Simulation summary

hybrid DFT (HSE06) gives EuIr2Ge2 [Fmmm] a density of states within about 0.4 eV of the Fermi level of 0.253 states/eV per atom, a spin polarisation near the Fermi level of 16.32 % and a largest spin moment on one atom of 6.942 μB.

DFT-PBEsol predicts that Hf3Cu2Ag [Cmm2] has a density of states within about 0.4 eV of the Fermi level of 0.515 states/eV per atom, a shear modulus (Hill average) of 59.59 GPa, a Young's modulus (Hill average) of 156.1 GPa, a highest zone-centre vibration of the computed cell of 184.2 cm⁻¹, an energy of mixing from HfCu and HfAg in the P4/nmm structure of 19.58 meV/atom and a Poisson's ratio (Hill average) of 0.310.

DFT-PBEsol gives AuCuSc$_{10}$ [#139] (remark: doubtful: two programs disagree under PBEsol) a density of states within about 0.4 eV of the Fermi level of 1.569 states/eV per atom and a largest spin moment on one atom of 0.270 μB.

DFT (LDA) gives AuHf$_{2}$Nb [#123] a density of states within about 0.4 eV of the Fermi level of 1.002 states/eV per atom.

optB88-vdW predicts that Si5C3SnGe [Cm] has a density of states within about 0.4 eV of the Fermi level of 0.209 states/eV per atom.

DFT (LDA) predicts that Ge$_{3}$SSe$_{2}$Y$_{6}$ [#12] (under biaxial strain of +1.5% in the (001) plane) has a density of states within about 0.4 eV of the Fermi level of 0.279 states/eV per atom, an energy relative to the unstrained cell of 3.761 meV/atom and a mean in-plane stress, positive in tension of 1.871 GPa.

MVS gives Fe$_{9}$SiSn$_{2}$ [#71] a density of states within about 0.4 eV of the Fermi level of 0.706 states/eV per atom, a spin polarisation near the Fermi level of -53.47 % and a largest spin moment on one atom of 2.786 μB.

vdW-DF-cx predicts that MoTe$_{8}$TiW$_{2}$ [#156] has a density of states within about 0.4 eV of the Fermi level of 0.288 states/eV per atom.

DFT (r2SCAN) predicts that BaSr2Cu6Al3 [C2/m] (remark: doubtful: the k-mesh, or the interpolation on it, may be too coarse) has a density of states within about 0.4 eV of the Fermi level of 0.519 states/eV per atom.

DFT-PBEsol gives CW [#11] a density of states within about 0.4 eV of the Fermi level of 0.412 states/eV per atom.

hybrid DFT (HSE06) gives Au$_{5}$Zn [#10] a density of states within about 0.4 eV of the Fermi level of 0.235 states/eV per atom.

r2SCAN+SOC predicts that Cu$_{3}$HfSe$_{4}$ [#215] has a density of states within about 0.4 eV of the Fermi level of 0.691 states/eV per atom.

DFT (LDA) predicts that Mg2Lu3In [P-3m1] has a density of states within about 0.4 eV of the Fermi level of 0.791 states/eV per atom.

GAM gives HgPd$_{10}$Zn [#12] a density of states within about 0.4 eV of the Fermi level of 1.355 states/eV per atom.

HISS gives CaMgN$_{2}$Rh$_{2}$ [#69] a density of states within about 0.4 eV of the Fermi level of 0.297 states/eV per atom.

DFT (r2SCAN) gives CaRhSn [#129] a density of states within about 0.4 eV of the Fermi level of 0.625 states/eV per atom and a highest zone-centre vibration of the computed cell of 207.3 cm⁻¹.